First-principles data

formula, space group, method, result
triclinic C8H17ClF2N3O2P, P-1, DFT-HSE06, calculated bandgap 5.34 eV
rhombohedral V4Cr, R-3m, DFT-r2SCAN, average Bader volume of V 12.4 Å³; average Bader volume of Cr 14.9 Å³
monoclinic Na3PaSn2S6, C2/m, DFT-r2SCAN, dNN(Pa–S) 2.66 Å; dNN(Sn–S) 2.86 Å; dNN(Na–S) 2.88 Å
orthorhombic Ba2BiAs2, Cmmm, r²SCAN+rVV10, total DOS at the Fermi energy calculated with SOC 0.24 per eV per atom